{"formula": "the reaction Rh(acac)3(g) + 9 HCOOH(g) → Rh(s) + 24 CO(g) + 39/2 H2(g)", "case": "acac: acetylacetonate", "xc": "RPBE//rev-vdW-DF2", "remark": "this method missed its lab check, putting depositions too far uphill", "electronic contribution to the reaction energy [eV]": 26.37, "Gibbs free energy of reaction at 200 °C and 1 bar partial pressure of each gas [eV]": -1.41, "Gibbs free energy of reaction at 300 °C and 1 bar partial pressure of each gas [eV]": -6.09, "Gibbs free energy of reaction at 400 °C and 1 bar partial pressure of each gas [eV]": -10.79}
{"formula": "reaction Ru(acac)2(CO)2(g) + 2 H2(g) → Ru(s) + 9/2 C2H4(g) + 3 CO2(g)", "case": "acac: acetylacetonate", "xc": "optB88-vdW//rev-vdW-DF2", "remark": "this method missed its lab check, putting depositions too far uphill", "electronic contribution to the reaction energy [eV]": 2.25, "Gibbs free energy of reaction at 200 °C and 1 bar partial pressure of each gas [eV]": -1.23, "Gibbs free energy of reaction at 300 °C and 1 bar partial pressure of each gas [eV]": -1.94, "Gibbs free energy of reaction at 400 °C and 1 bar partial pressure of each gas [eV]": -2.64}
{"formula": "Mo(CH2CHCH2)4/CH3OH process for Mo, Mo(CH2CHCH2)4(g) + 2 CH3OH(g) → Mo(s) + 4 CH3CHCH2(g) + 2 HCHO(g)", "xc": "rev-vdW-DF2", "remark": "this method missed its lab check, putting depositions too far uphill", "electronic contribution to the reaction energy [eV]": 0.22, "Gibbs free energy of reaction at 200 °C and 1 bar partial pressure of each gas [eV]": -2.95, "Gibbs free energy of reaction at 300 °C and 1 bar partial pressure of each gas [eV]": -3.55, "Gibbs free energy of reaction at 400 °C and 1 bar partial pressure of each gas [eV]": -4.13}
{"formula": "reaction WOF4(g) + 5 SiH2I2(g) → WSi2(s) + 2 SiF2(g) + SiO(g) + 10 HI(g)", "xc": "r²SCAN+rVV10//rev-vdW-DF2", "remark": "this method missed its lab check, putting depositions too far uphill", "electronic contribution to the reaction energy [eV]": 7.80, "Gibbs free energy of reaction at 200 °C and 1 bar partial pressure of each gas [eV]": 2.93, "Gibbs free energy of reaction at 300 °C and 1 bar partial pressure of each gas [eV]": 2.03, "Gibbs free energy of reaction at 400 °C and 1 bar partial pressure of each gas [eV]": 1.13}
{"formula": "the reaction MoF6(g) + 7/2 SiH3Cl(g) → MoSi2(s) + 3/2 SiF4(g) + 7/2 H2(g) + 7/2 HCl(g)", "xc": "optB88-vdW//rev-vdW-DF2", "remark": "this method missed its lab check, putting depositions too far uphill", "electronic contribution to the reaction energy [eV]": -4.78, "Gibbs free energy of reaction at 200 °C and 1 bar partial pressure of each gas [eV]": -6.88, "Gibbs free energy of reaction at 300 °C and 1 bar partial pressure of each gas [eV]": -7.29, "Gibbs free energy of reaction at 400 °C and 1 bar partial pressure of each gas [eV]": -7.70}
{"formula": "NiSi2(s) formation via Ni(CO)4(g) + 2 SiH3N(CH3)2(g) → NiSi2(s) + 2 HN(CH3)2(g) + 4 CO(g) + 2 H2(g)", "xc": "RPBE//rev-vdW-DF2", "remark": "this method missed its lab check, putting depositions too far uphill", "electronic contribution to the reaction energy [eV]": 1.82, "Gibbs free energy of reaction at 200 °C and 1 bar partial pressure of each gas [eV]": -1.29, "Gibbs free energy of reaction at 300 °C and 1 bar partial pressure of each gas [eV]": -1.90, "Gibbs free energy of reaction at 400 °C and 1 bar partial pressure of each gas [eV]": -2.51}
{"formula": "reaction NbCl5(g) + 13/12 Si3H8(g) → NbSi2(s) + 5/4 SiCl4(g) + 13/3 H2(g)", "xc": "rev-vdW-DF2", "remark": "this method missed its lab check, putting depositions too far uphill", "electronic contribution to the reaction energy [eV]": -2.62, "Gibbs free energy of reaction at 200 °C and 1 bar partial pressure of each gas [eV]": -4.23, "Gibbs free energy of reaction at 300 °C and 1 bar partial pressure of each gas [eV]": -4.53, "Gibbs free energy of reaction at 400 °C and 1 bar partial pressure of each gas [eV]": -4.83}
{"formula": "the reaction 1/2 [Cu(iPr-amd)]2(g) + 25/6 [AlH(CH3)2]2(g) → CuAl2(s) + 1/3 Al(iPr-amd)(CH3)2(g) + 2/3 AlH2(iPr-amd)(g) + 16/3 Al(CH3)3(g) + 7/2 H2(g)", "case": "iPr-amd: N,N'-diisopropylacetamidinate", "xc": "RPBE//rev-vdW-DF2", "remark": "this method missed its lab check, putting depositions too far uphill", "electronic contribution to the reaction energy [eV]": 0.36, "Gibbs free energy of reaction at 200 °C and 1 bar partial pressure of each gas [eV]": -3.62, "Gibbs free energy of reaction at 300 °C and 1 bar partial pressure of each gas [eV]": -4.38, "Gibbs free energy of reaction at 400 °C and 1 bar partial pressure of each gas [eV]": -5.14}
{"formula": "reaction 4/3 RuAl(s) + Al(CH3)2Cl(g) → 2/3 Ru2Al3(s) + 1/3 AlCl3(s) + 1/2 C(s) + 3/2 CH4(g)", "xc": "RPBE//rev-vdW-DF2", "remark": "this method missed its lab check, putting depositions too far uphill", "electronic contribution to the reaction energy [eV]": -1.16, "Gibbs free energy of reaction at 200 °C and 1 bar partial pressure of each gas [eV]": -0.98, "Gibbs free energy of reaction at 300 °C and 1 bar partial pressure of each gas [eV]": -0.95, "Gibbs free energy of reaction at 400 °C and 1 bar partial pressure of each gas [eV]": -0.91}
{"formula": "reaction Al(CH3CH(CH2)CH3)3(g) + CoH(PF3)4(g) → CoAl(s) + 3 CH3C(CH2)CH3(g) + 4 PF3(g) + 2 H2(g)", "xc": "rev-vdW-DF2", "remark": "this method missed its lab check, putting depositions too far uphill", "electronic contribution to the reaction energy [eV]": 2.96, "Gibbs free energy of reaction at 200 °C and 1 bar partial pressure of each gas [eV]": -2.79, "Gibbs free energy of reaction at 300 °C and 1 bar partial pressure of each gas [eV]": -3.84, "Gibbs free energy of reaction at 400 °C and 1 bar partial pressure of each gas [eV]": -4.88}
{"formula": "reaction 1/2 [Ta(CH3O)5]2(g) + 8 AlH3(N(CH3)3)(g) → Al3Ta(s) + 5 AlH2(CH3O)(g) + 8 N(CH3)3(g) + 7 H2(g)", "xc": "RPBE//rev-vdW-DF2", "remark": "this method missed its lab check, putting depositions too far uphill", "electronic contribution to the reaction energy [eV]": 1.15, "Gibbs free energy of reaction at 200 °C and 1 bar partial pressure of each gas [eV]": -7.17, "Gibbs free energy of reaction at 300 °C and 1 bar partial pressure of each gas [eV]": -8.75, "Gibbs free energy of reaction at 400 °C and 1 bar partial pressure of each gas [eV]": -10.32}
{"formula": "reaction 2 PtCl2(CO)2(g) + 2 SiH2I2(g) → Pt2Si(s) + SiCl4(g) + 4 CO(g) + 2 H2(g) + 2 I2(g)", "xc": "RPBE//rev-vdW-DF2", "remark": "this method missed its lab check, putting depositions too far uphill", "electronic contribution to the reaction energy [eV]": 0.20, "Gibbs free energy of reaction at 200 °C and 1 bar partial pressure of each gas [eV]": -2.86, "Gibbs free energy of reaction at 300 °C and 1 bar partial pressure of each gas [eV]": -3.44, "Gibbs free energy of reaction at 400 °C and 1 bar partial pressure of each gas [eV]": -4.00}
{"formula": "reaction Al(CH3CH(CH2)CH3)3(g) + RuO4(g) → RuAl(s) + 3/2 CH3CH(CH3)CH3(g) + 3/2 CH3C(CH2)CH3(g) + 2 O2(g)", "xc": "r²SCAN+rVV10//rev-vdW-DF2", "remark": "this method missed its lab check, putting depositions too far uphill", "electronic contribution to the reaction energy [eV]": 1.36, "Gibbs free energy of reaction at 200 °C and 1 bar partial pressure of each gas [eV]": -0.91, "Gibbs free energy of reaction at 300 °C and 1 bar partial pressure of each gas [eV]": -1.36, "Gibbs free energy of reaction at 400 °C and 1 bar partial pressure of each gas [eV]": -1.80}
{"formula": "the reaction 3/4 WSi2(s) + WF6(g) → 7/4 W(s) + 3/2 SiF4(g)", "xc": "RPBE//rev-vdW-DF2", "remark": "this method missed its lab check, putting depositions too far uphill", "electronic contribution to the reaction energy [eV]": -3.77, "Gibbs free energy of reaction at 200 °C and 1 bar partial pressure of each gas [eV]": -4.10, "Gibbs free energy of reaction at 300 °C and 1 bar partial pressure of each gas [eV]": -4.17, "Gibbs free energy of reaction at 400 °C and 1 bar partial pressure of each gas [eV]": -4.24}
{"formula": "reaction [RuCl2(CO)3]2(g) + 5 SiH4(g) → Ru2Si3(s) + 2 SiCl2(g) + 6 CO(g) + 10 H2(g)", "xc": "rev-vdW-DF2", "remark": "this method missed its lab check, putting depositions too far uphill", "electronic contribution to the reaction energy [eV]": 2.33, "Gibbs free energy of reaction at 200 °C and 1 bar partial pressure of each gas [eV]": -5.92, "Gibbs free energy of reaction at 300 °C and 1 bar partial pressure of each gas [eV]": -7.47, "Gibbs free energy of reaction at 400 °C and 1 bar partial pressure of each gas [eV]": -9.03}
{"formula": "reaction 3 Mo(CO)6(g) + SiCl4(g) + 2 H2(g) → Mo3Si(s) + 18 CO(g) + 4 HCl(g)", "xc": "optB88-vdW//rev-vdW-DF2", "remark": "this method missed its lab check, putting depositions too far uphill", "electronic contribution to the reaction energy [eV]": 17.25, "Gibbs free energy of reaction at 200 °C and 1 bar partial pressure of each gas [eV]": 5.21, "Gibbs free energy of reaction at 300 °C and 1 bar partial pressure of each gas [eV]": 2.90, "Gibbs free energy of reaction at 400 °C and 1 bar partial pressure of each gas [eV]": 0.63}
{"formula": "reaction Co(Me-amd)2(g) + 2 SiH4(g) → CoSi2(s) + 2 CH3NC(CH3)NCH2(g) + 5 H2(g)", "case": "Me-amd: N,N'-dimethylacetamidinate", "xc": "rev-vdW-DF2", "remark": "this method missed its lab check, putting depositions too far uphill", "electronic contribution to the reaction energy [eV]": -0.16, "Gibbs free energy of reaction at 200 °C and 1 bar partial pressure of each gas [eV]": -2.73, "Gibbs free energy of reaction at 300 °C and 1 bar partial pressure of each gas [eV]": -3.18, "Gibbs free energy of reaction at 400 °C and 1 bar partial pressure of each gas [eV]": -3.64}
{"formula": "reaction 2 NiCp2(g) + Si2H6(g) → Ni2Si(s) + cyclo[CH(SiH3)CHCHCHCH](g) + 3 CpH(g)", "xc": "optB88-vdW//rev-vdW-DF2", "remark": "this method missed its lab check, putting depositions too far uphill", "electronic contribution to the reaction energy [eV]": -3.57, "Gibbs free energy of reaction at 200 °C and 1 bar partial pressure of each gas [eV]": -4.05, "Gibbs free energy of reaction at 300 °C and 1 bar partial pressure of each gas [eV]": -4.18, "Gibbs free energy of reaction at 400 °C and 1 bar partial pressure of each gas [eV]": -4.30}
{"formula": "reaction 8/3 MoSi2(s) + Mo(CO)6(g) → 3 SiO2(s) + 11/3 MoC(s) + 7/3 SiC(s)", "xc": "optB88-vdW//rev-vdW-DF2", "remark": "this method missed its lab check, putting depositions too far uphill", "electronic contribution to the reaction energy [eV]": -17.06, "Gibbs free energy of reaction at 200 °C and 1 bar partial pressure of each gas [eV]": -15.00, "Gibbs free energy of reaction at 300 °C and 1 bar partial pressure of each gas [eV]": -14.56, "Gibbs free energy of reaction at 400 °C and 1 bar partial pressure of each gas [eV]": -14.13}
{"formula": "reaction 2 Co(CH2CHCH2)(CO)3(g) + 1/2 Si2Cl6(g) + 5/2 H2(g) → Co2Si(s) + 3/2 CH3CHCH2(g) + 3/4 C2H4(g) + 6 CO(g) + 3 HCl(g)", "xc": "RPBE//rev-vdW-DF2", "remark": "this method missed its lab check, putting depositions too far uphill", "electronic contribution to the reaction energy [eV]": 4.25, "Gibbs free energy of reaction at 200 °C and 1 bar partial pressure of each gas [eV]": -0.45, "Gibbs free energy of reaction at 300 °C and 1 bar partial pressure of each gas [eV]": -1.38, "Gibbs free energy of reaction at 400 °C and 1 bar partial pressure of each gas [eV]": -2.30}
{"formula": "the reaction Ir(EtCp)(chd)(g) + 35/2 H2(g) → Ir(s) + 13 CH4(g)", "case": "chd: 1,3-cyclohexadiene", "xc": "optB88-vdW//rev-vdW-DF2", "remark": "this method missed its lab check, putting depositions too far uphill", "electronic contribution to the reaction energy [eV]": -14.19, "Gibbs free energy of reaction at 200 °C and 1 bar partial pressure of each gas [eV]": -9.40, "Gibbs free energy of reaction at 300 °C and 1 bar partial pressure of each gas [eV]": -8.92, "Gibbs free energy of reaction at 400 °C and 1 bar partial pressure of each gas [eV]": -8.39}
{"formula": "reaction Ti(N(CH3)2)4(g) + 4 SiHCl3(g) → TiSi2(s) + 2 SiCl4(g) + 4 CH3NCH2(g) + 2 H2(g) + 4 HCl(g)", "xc": "r²SCAN+rVV10//rev-vdW-DF2", "remark": "this method missed its lab check, putting depositions too far uphill", "electronic contribution to the reaction energy [eV]": 8.75, "Gibbs free energy of reaction at 200 °C and 1 bar partial pressure of each gas [eV]": 3.62, "Gibbs free energy of reaction at 300 °C and 1 bar partial pressure of each gas [eV]": 2.71, "Gibbs free energy of reaction at 400 °C and 1 bar partial pressure of each gas [eV]": 1.79}
{"formula": "the reaction 3/4 Ni2Si(s) + SiH3Cl(g) → 3/2 NiSi(s) + 1/4 SiCl4(g) + 3/2 H2(g)", "xc": "optB88-vdW//rev-vdW-DF2", "remark": "not checked against measurements", "electronic contribution to the reaction energy [eV]": -0.39, "Gibbs free energy of reaction at 200 °C and 1 bar partial pressure of each gas [eV]": -0.70, "Gibbs free energy of reaction at 300 °C and 1 bar partial pressure of each gas [eV]": -0.75, "Gibbs free energy of reaction at 400 °C and 1 bar partial pressure of each gas [eV]": -0.81}
{"formula": "the reaction Ru(CO)4(g) + 2 [Al(CH3)2Cl]2(g) → RuAl2(s) + 2 Al(CH3)Cl2(g) + 4 CO(g) + 6 CH3(g)", "xc": "rev-vdW-DF2", "remark": "this method missed its lab check, putting depositions too far uphill", "electronic contribution to the reaction energy [eV]": 13.60, "Gibbs free energy of reaction at 200 °C and 1 bar partial pressure of each gas [eV]": 6.67, "Gibbs free energy of reaction at 300 °C and 1 bar partial pressure of each gas [eV]": 5.40, "Gibbs free energy of reaction at 400 °C and 1 bar partial pressure of each gas [eV]": 4.15}